Calculated properties

Calculations on LaAu₄ in I4/mmm, tetragonal with HSE yield an atomic volume of 21.8 A^3/atom.